r²SCAN on HSE06 geometries run on monoclinic HfO2 in P21/c, W on Hf's site next to interstitial H, charge +1, spin 1, about C1 symmetry, nucleus: O with 1 H at 0.98 Å, 1 W at 2.15 Å and 2 Hf at 2.20 to 2.25 Å, 2.15 Å from the atom with the most spin (remark: in a test radical the isotropic part was over 25% off the all-electron value) finished: isotropic ¹⁷O hyperfine coupling a = 0.20 MHz, axial ¹⁷O hyperfine coupling b (A∥ = a + 2b) = 0.79 MHz